1. PaI4F (I4/m): r²SCAN+rVV10 energy above hull 27 meV/atom, cohesive energy 3.88 eV/atom, density 5.27 g/cm³, formation energy with spin-orbit coupling -1.634 eV/atom
2. monoclinic Tl₂Mn₃O₈ (C2/m): r²SCAN+U field gradient Vzz (Tl) -16.0 ×10²¹ V/m², field gradient's asymmetry (Tl) 0.46
3. orthorhombic Sc₃Pd₂Ga₉ (Immm): DFT-r2SCAN reflectance (450 nm) 57 %, reflectance (550 nm) 60 %, reflectance (633 nm) 63 %, reflectance (650 nm) 62 %
4. rhombohedral BaPt₂CuGa₄ (R3̄m): DFT-r2SCAN permittivity at 633 nm (ε1) -6.6, permittivity at 633 nm (ε2) 14
5. orthorhombic AlSBr (Pca2₁): r²SCAN+rVV10 hole density of states mass 5.8 m_e, effective density of valence states at 300 K 3.5e+20 per cm³, distance to the next valence band 0.00 eV
6. tetragonal Zr₂VPdN (P4/mmm): DFT-r2SCAN plasma frequency 3.02 eV, rms Fermi velocity 4.04 ×10⁵ m/s, resistivity times mean free path 24.6 ×10⁻¹⁶ Ω m², lowest plasma frequency 1.96 eV, highest plasma frequency 3.43 eV, resistivity times mean free path along best axis 20.1 ×10⁻¹⁶ Ω m²
7. MgGa2Ge (P4/mmm): DFT-r2SCAN states at the Fermi level 0.37 per eV per atom
8. monoclinic Er(SeO₃)F (P2₁/c): DFT-r2SCAN (remark: 4f levels left out) gap slope with pressure -5.1 meV/GPa, calculated gap slope with log volume 0.36 eV, calculated least direct gap slope with log volume 0.54 eV, hydrostatic bulk modulus 71.0 GPa
9. orthorhombic Ag₂ZnSeBr₂ (Cmc2₁): r²SCAN+rVV10 shifted to the HSE06 gap calculated onset above band gap 0.23 eV, onset of direct absorption at 10 per μm 3.83 eV, direct absorption at 589 nm 0.00 per μm, efficiency of an ideal solar cell 0.5 μm thick by direct absorption 11.1 %
10. YMg6Ni6 (Immm): DFT-r2SCAN volume 15 Å³ per atom
11. tetragonal YCuBN (P4/nmm): DFT-r2SCAN resistivity times mean free path along worst axis 23.9 ×10⁻¹⁶ Ω m²
12. triclinic C₁₂H₂₆N₂O₁₀ (P1̄): r²SCAN+rVV10 elastic constant (C24) 3.9 GPa, elastic constant (C25) -3.8 GPa, elastic constant (C26) -6.4 GPa, elastic constant (C34) 11.2 GPa, elastic constant (C35) -7.4 GPa, elastic constant (C36) -8.0 GPa